## isolated Ru adatom on 2 ML of pseudomorphic Co on Cu(111)
PBEsol results
remark: the added element's arrangement is assumed
adatom–Co bond length (shortest) at the lowest-barrier diffusion transition state: 2.26 Å
height h at the TS of the most favorable hop, above the top atom of the clean surface: 1.71 Å
QTAIM (Bader) charge at the saddle point of the lowest-barrier hop: -0.12 e
abs(μ$_{spin}$) on the adatom (Hirshfeld, easiest-hop saddle): 1.87 μB

## Si2N2O [Cmc21], O on N's site next to a vacancy of Si, charge -3, C1 symmetry, atom: the defect's O, with 2 Si as neighbours
HSE06 at r2SCAN's lattice results
largest wavenumber from the one-atom partial Hessian (rest of the lattice frozen): 1056 1/cm

## amorphous Ga-Zn oxide (Ga:Zn = 2:1), O atom (bonded to 1 Ga and 3 Zn; 2.60 Å from the defect) at interstitial H (charge -1; as H on metal; nearest metals Zn at 1.7 Å, Zn at 1.8 Å, Zn at 1.9 Å, Ga at 3.1 Å and Ga at 3.5 Å)
r2SCAN results
remark: such values missed their lab check; a learned potential made the glass; usually not the lowest form at this charge; includes a lasting rearrangement of the glass
¹⁷O C_Q: -3.55 MHz
EFG asymmetry parameter η: 0.40

## rupture of the Si–N linkage of Si(NH$_2$)$_2$(OH)–N(SiH$_3$)$_2$ (a molecular model of silicon nitride) by HF and H$_3$O⁺ acting together in water, associative route in 1 M pre-associated etchant with 3 extra explicit solvent waters
ωB97M-V/SMD//B3LYP-D4 results
remark: this method missed its lab check
ΔG of the reactant complex vs. separated reactants (25 °C): -12.2 kJ mol⁻¹
ΔG at 25 °C from the separated reactants to the first transition state (Si–F bond formation with hydrogen transfer): -11.7 kJ mol⁻¹
G(first intermediate, adduct) − G(separated reactants) at 25 °C: -46.2 kJ mol⁻¹
Gibbs free energy of TS2 (2 H transfers) relative to the separated reactants at 25 °C: -45.3 kJ mol⁻¹
Gibbs free energy of the second intermediate (adduct) relative to the separated reactants at 25 °C: -96.9 kJ mol⁻¹
free-energy change at 25 °C on going from the isolated reactants to the third transition state (formation of the Si-O bond): -79.4 kJ mol⁻¹

## decomposition of Ti(CH$_3$)$_2$* into Ti(CH$_3$)* + CH$_3$* on the Si-terminated (021) facet of TiSi$_2$ in the C49 structure (cell axes a < c < b)
r2SCAN+rVV10//rev-vdW-DF2 results
remark: the same calculation in rev-vdW-DF2 missed its lab check; a bond is so stretched that an adsorbate may be little more than its pieces; the path may not begin at the reactant's pose; DFT didn't follow the whole path
forward barrier E$_a$,fwd, referenced to the adsorbed reactant: 0.19 eV

## gaseous SnBr4⁺, doublet, cation of: tin tetrabromide
ωB97X-D3(BJ) results
Hirshfeld partial charge on tin: 0.55 e
least positive Hirshfeld charge at a single Br center: 0.05 e
highest net charge on an individual bromine atom from Hirshfeld population analysis: 0.17 e
integrated spin density on the Sn atom (Hirshfeld partitioning): 0.01
minimum Hirshfeld spin population on any Br atom: -0.01
max. Hirshfeld spin on any one Br atom: 0.50

## elemental ruthenium (Ru) [#194], free-standing 2.99 nm thick (0001) film, 14-atomic-layer film with current flowing along [1$\bar{1}$00] at 300 K
r2SCAN results
remark: not checked against measurements
Sharvin conductance per unit width: 56.8 G₀/nm
specific ballistic conductance G$_b$/A: 1.47 ×10¹⁵ S/m²
area-normalized ballistic conductance relative to bulk: 1.05
conductivity ratio σ/σ$_{bulk}$ assuming equal, constant relaxation times: 0.922

## normal Si-O bond near the interface of a-La$_2$O$_3$ on a-SiO$_2$, 2.7 Å into the amorphous SiO2 from interface 1, total charge 0, reaction: Si-O + H2O → Si-OH + H-O
HSE06 + transition-state theory with a kT/h prefactor results
remark: one path at one site in one model; more than one step, with one saddle converged; not checked against measurements
log10 of the ZPE-corrected reverse rate constant in s⁻¹ at 125 °C: -9.8
log10 of the ZPE-corrected reverse rate constant in s⁻¹ at 400 °C: -0.3